First-principles data

O-terminated diamond (001) contacted by V3Si
functional: r2SCAN
γ_int: -2.41 J/m2

Pd5B2 on AlN(000-1)
functional: r2SCAN
γ_int: 1.85 J/m2